Calculated properties

Formula & Case & Method & Backward pull on the GeF unit 165.71 fs into the trajectory [eV/Å] & Backward pull on the GeF unit 208.21 fs into the trajectory [eV/Å] \\
\hline
clean Ge(100)-p(2×2) buckled-dimer surface after addition of 4.7 F atoms per nm² & recoil ejection of GeF from the surface, individual trajectory after a 6.046 eV surface-normal kick toward the vacuum on GeF as a whole, linked to the slab by 3 Ge–Ge bonds, its Ge located 1.64 Å below the uppermost atom, 1.28 nm² cell at 0 K & r²SCAN molecular dynamics & 0.50 & 0.25 \\